First-principles data

Sr2CoNbO6 (Fm-3m), Zn substituting for Co, 1 in 4; HSE12 (remark: doubtful: the run may have ended in a false, metastable or unconverged electronic or spin state); calculated largest E_g near the Fermi energy: 2.928 eV; calculated HOMO-LUMO energy gap ΔE_HL: 0.000 eV; net spin magnetisation per cell: 1 Bohr magnetons; largest local spin magnetic moment μ_spin: 0.091 Bohr magnetons
orthorhombic Ga5Al2As3Sb4 (Imm2, orthorhombic); PBEsol0; calculated largest E_g near the Fermi energy: 1.400 eV; calculated HOMO-LUMO energy gap ΔE_HL: 1.400 eV
pyrite-type SnO2; HSE06; calculated largest E_g near the Fermi energy: 2.654 eV; calculated HOMO-LUMO energy gap ΔE_HL: 2.654 eV [measured: SnO2 (P42/mnm): band gap 3.6 eV (n-type)]
Pb3Cd2S5 (C2/m), neutral S vacancy (site 3 of 3), 30-atom cell; HSE06; calculated largest E_g near the Fermi energy: 0.759 eV; calculated HOMO-LUMO energy gap ΔE_HL: 0.759 eV
monoclinic ZrPt2S2Se4 (Cm, monoclinic), Sb incorporated on the S sublattice (next to 1 Pt and 2 Zr), 12.5% Sb; HSE06+D3(BJ) (remark: doubtful: a hybrid seldom loses a moment, so this one has probably kept a false state from its start); calculated largest E_g near the Fermi energy: 0.502 eV
hexagonal YGaO3 (P63cm, hexagonal), Ti incorporated on the Y sublattice (site 1 of 2), 1 in 6; r2SCAN0; calculated largest E_g near the Fermi energy: 3.064 eV; net spin magnetisation per cell: 1 Bohr magnetons; largest local spin magnetic moment μ_spin: 0.903 Bohr magnetons
monoclinic In2Al3P5 (indium aluminum phosphide) (Cm, monoclinic); DD-PBE0; calculated largest E_g near the Fermi energy: 2.009 eV; calculated HOMO-LUMO energy gap ΔE_HL: 2.009 eV
orthorhombic Mg2PdO4 (magnesium palladium oxide) (Cmmm, orthorhombic), Cu incorporated on the Pd sublattice, 1 in 4; r2SCANh; calculated largest E_g near the Fermi energy: 1.348 eV; calculated HOMO-LUMO energy gap ΔE_HL: 1.348 eV; net spin magnetisation per cell: 1 Bohr magnetons; largest local spin magnetic moment μ_spin: 0.435 Bohr magnetons